Calculated properties

InAl$_2$N$_3$ (indium aluminum nitride) (I$\bar{4}$m2, no. 119) (ε$_{biax}$ = +1% in the (001) plane) was studied in r2SCAN, where its lattice parameter along the a axis equals 3.260 Å, its unit-cell edge length c equals 13.61 Å, its mass per unit volume equals 4.840 g/cm³, its mean nearest-neighbour (NN) spacing equals 1.951 Å, its minimum first-shell coordination distance d$_{min}$ of In equals 2.140 Å and its longest In bond length in the first coordination shell equals 2.140 Å.
yttrium scandate (Imma, no. 74) was studied in HSE06, where its lattice parameter along the a axis equals 5.601 Å, its unit cell dimension b equals 8.108 Å, its unit-cell edge length c equals 5.488 Å, its mass per unit volume equals 4.847 g/cm³, its mean nearest-neighbour (NN) spacing equals 2.106 Å and its average distance from Sc to its 6 nearest neighbors equals 2.094 Å. Experiment gives YScO3 (perovskite, Pnma) a density of 4.931 g/cm³ (from unit-cell volume).
ordered Cs$_{0.5}$K$_{0.5}$MgP (P4mm, no. 99) was studied in r2SCAN, where its lattice parameter along the a axis equals 4.469 Å, its unit-cell edge length c equals 8.279 Å, its mass per unit volume equals 2.838 g/cm³ and its mean nearest-neighbour (NN) spacing equals 2.915 Å.
Within r2SCAN, Co$_2$ZrGe$_2$ (cobalt zirconium germanide) (I4/mmm, no. 139) (ε$_{biax}$ = -0.8% in the (110) plane) is found to have a lattice parameter along the a axis of 3.790 Å, a unit-cell edge length c of 9.902 Å, a mass per unit volume of 8.277 g/cm³, a mean nearest-neighbour (NN) spacing of 2.408 Å, a minimum first-shell coordination distance d$_{min}$ of Zr of 2.923 Å and a longest Zr bond length in the first coordination shell of 3.117 Å.
Within r2SCAN, lanthanum lutetium oxide (P$\bar{6}$m2, no. 187) is found to have a lattice parameter along the a axis of 6.100 Å, a unit-cell edge length c of 3.100 Å, a mass per unit volume of 6.014 g/cm³ and a mean nearest-neighbour (NN) spacing of 2.298 Å.
Bi$_4$Sb$_2$S$_3$ (P$\bar{3}$m1, no. 164) (ε$_{biax}$ = +2.25% in the (0001) plane) was studied in HSE06+D3, where its lattice parameter along the a axis equals 4.303 Å, its unit-cell edge length c equals 16.35 Å, its mass per unit volume equals 7.446 g/cm³, its mean nearest-neighbour (NN) spacing equals 2.905 Å, its minimum first-shell coordination distance d$_{min}$ of S equals 2.760 Å and its longest S bond length in the first coordination shell equals 3.025 Å.
2H-barium nickelate (P6$_3$/mmc, no. 194) was studied in r2SCAN, where its lattice parameter along the a axis equals 5.649 Å, its unit-cell edge length c equals 4.779 Å, its mass per unit volume equals 6.135 g/cm³, its mean nearest-neighbour (NN) spacing equals 2.060 Å and its average distance from Ni to its 6 nearest neighbors equals 1.868 Å. Experimentally, it has a = 5.629, c = 4.811 Å (hexagonal).
GaAl2P2Sb (I-4m2) (-2.4% uniaxial strain along [001]) was studied in r2SCAN, where its lattice parameter along the a axis equals 4.058 Å, its unit-cell edge length c equals 16.73 Å, its mass per unit volume equals 3.705 g/cm³, its mean nearest-neighbour (NN) spacing equals 2.430 Å, its minimum first-shell coordination distance d$_{min}$ of Sb equals 2.596 Å and its longest Sb bond length in the first coordination shell equals 2.596 Å.
Within r2SCAN, aluminum nitride (R3m, no. 160) (uniaxial [0001] strain of +0.8%) is found to have a lattice parameter along the a axis of 3.090 Å, a unit-cell edge length c of 37.95 Å, a mass per unit volume of 3.253 g/cm³, a mean nearest-neighbour (NN) spacing of 1.891 Å, a minimum first-shell coordination distance d$_{min}$ of N of 1.889 Å and a longest N bond length in the first coordination shell of 1.907 Å. Measurements on unstrained AlN (P63mc) find a density of 3.3 g/cm³ (ceramic, AlN > 97%).
Ba$_2$NF (R$\bar{3}$m, no. 166) (ε$_{biax}$ = +1.6% in the (0001) plane) was studied in r2SCAN, where its lattice parameter along the a axis equals 4.058 Å, its unit-cell edge length c equals 19.61 Å, its mass per unit volume equals 5.481 g/cm³, its mean nearest-neighbour (NN) spacing equals 2.817 Å, its minimum first-shell coordination distance d$_{min}$ of N equals 2.775 Å and its longest N bond length in the first coordination shell equals 2.775 Å.
Sc$_2$Te (scandium telluride) (I4/mmm, no. 139) (ε$_{biax}$ = +1.5% in the (001) plane) was studied in r2SCAN, where its lattice parameter along the a axis equals 4.172 Å, its unit-cell edge length c equals 15.90 Å, its mass per unit volume equals 5.221 g/cm³, its mean nearest-neighbour (NN) spacing equals 2.936 Å, its minimum first-shell coordination distance d$_{min}$ of Sc equals 2.928 Å and its longest Sc bond length in the first coordination shell equals 3.030 Å.
Within r2SCAN, 6H-ZnS (P63mc) is found to have a lattice parameter along the a axis of 3.809 Å, a unit-cell edge length c of 18.69 Å, a mass per unit volume of 4.134 g/cm³, a mean nearest-neighbour (NN) spacing of 2.333 Å, a minimum first-shell coordination distance d$_{min}$ of S of 2.333 Å and a longest S bond length in the first coordination shell of 2.338 Å. Measurements on it find a = 3.82, c = 18.71 Å (6H) and a density of 4.099 g/cm³ (6H).
ordered In$_{0.5}$Al$_{0.5}$N (P3m1, no. 156) (under 2.5 GPa) was studied in r2SCAN, where its lattice parameter along the a axis equals 3.292 Å, its unit-cell edge length c equals 5.435 Å, its mass per unit volume equals 5.530 g/cm³, its mean nearest-neighbour (NN) spacing equals 1.942 Å, its minimum first-shell coordination distance d$_{min}$ of Al equals 1.851 Å and its longest Al bond length in the first coordination shell equals 1.976 Å.
LiHgBr3 (C2/m) was studied in r2SCAN+D3(BJ), where its lattice parameter along the a axis equals 13.40 Å, its unit cell dimension b equals 3.966 Å, its unit-cell edge length c equals 10.88 Å, its mass per unit volume equals 5.139 g/cm³, its mean nearest-neighbour (NN) spacing equals 2.599 Å and its lattice angle β of the conventional cell equals 91.77 degrees.
InGa2AlN2P2 (Pm) was studied in r2SCAN, where its lattice parameter along the a axis equals 6.235 Å, its unit cell dimension b equals 3.544 Å, its unit-cell edge length c equals 6.241 Å, its mass per unit volume equals 4.705 g/cm³, its mean nearest-neighbour (NN) spacing equals 2.107 Å and its lattice angle β of the conventional cell equals 108.2 degrees.
Within PBEsol, Nb$_3$B$_2$ (niobium boride) (P4/mbm, no. 127) is found to have a lattice parameter along the a axis of 6.167 Å, a unit-cell edge length c of 3.269 Å, a mass per unit volume of 8.025 g/cm³ and a mean nearest-neighbour (NN) spacing of 2.217 Å. When Nb3B2 (P4/mbm) is measured, a = 6.185, c = 3.28 Å (tetragonal) and the density is 8 g/cm³ (X-ray).
Cu$_2$AgSbTe$_4$ (I$\bar{4}$2m, no. 121) (ε$_{biax}$ = +1.5% in the (110) plane) was studied in r2SCAN, where its lattice parameter along the a axis equals 6.228 Å, its unit-cell edge length c equals 12.40 Å, its mass per unit volume equals 5.989 g/cm³, its mean nearest-neighbour (NN) spacing equals 2.637 Å, its minimum first-shell coordination distance d$_{min}$ of Te equals 2.575 Å and its longest Te bond length in the first coordination shell equals 2.843 Å.
Y$_2$NBi (P4/nmm, no. 129) was studied in r2SCAN, where its lattice parameter along the a axis equals 4.547 Å, its unit-cell edge length c equals 9.061 Å, its mass per unit volume equals 7.105 g/cm³ and its mean nearest-neighbour (NN) spacing equals 2.502 Å.
TaSi (P213) was studied in r2SCAN, where its lattice parameter along the a axis equals 5.019 Å, its mass per unit volume equals 10.98 g/cm³ and its mean nearest-neighbour (NN) spacing equals 2.544 Å.
Within r2SCAN, the Ti-Rh-Zn compound TiRh$_2$Zn (Fm$\bar{3}$m, no. 225) is found to have a lattice parameter along the a axis of 6.045 Å, a mass per unit volume of 9.594 g/cm³ and a mean nearest-neighbour (NN) spacing of 2.618 Å.
the Co-Pt-Al compound Co$_4$PtAl$_5$ (P4/mmm, no. 123) was studied in r2SCAN, where its lattice parameter along the a axis equals 2.805 Å, its unit-cell edge length c equals 15.12 Å, its mass per unit volume equals 7.899 g/cm³, its mean nearest-neighbour (NN) spacing equals 2.472 Å, its minimum first-shell coordination distance d$_{min}$ of Pt equals 2.681 Å and its longest Pt bond length in the first coordination shell equals 2.805 Å.
Mg$_2$ZnO$_3$ (magnesium zinc oxide) (I4/mmm, no. 139) (under 8 GPa) was studied in r2SCAN, where its lattice parameter along the a axis equals 2.948 Å, its unit-cell edge length c equals 12.49 Å, its mass per unit volume equals 4.955 g/cm³, its mean nearest-neighbour (NN) spacing equals 2.071 Å, its minimum first-shell coordination distance d$_{min}$ of Mg equals 2.067 Å and its longest Mg bond length in the first coordination shell equals 2.085 Å.
Within r2SCAN, the Ti-Mo compound TiMo$_4$ (R$\bar{3}$m, no. 166) is found to have a lattice parameter along the a axis of 4.444 Å, a unit-cell edge length c of 13.69 Å, a mass per unit volume of 9.182 g/cm³ and a mean nearest-neighbour (NN) spacing of 2.699 Å.
CoZnSn$_2$O$_6$ (cobalt zinc tin oxide) (R3, no. 146) was studied in HSE06, where its lattice parameter along the a axis equals 5.292 Å, its unit-cell edge length c equals 14.10 Å, its mass per unit volume equals 6.668 g/cm³ and its mean nearest-neighbour (NN) spacing equals 2.034 Å.